| Formula | Space group | Method | B$_{0}$ [GPa] |
|---|---|---|---|
| Ba$_{4}$Ga$_{4}$AlSi$_{3}$ | I-42m | MACE-MPA-0 (machine-learned potential) | 35 |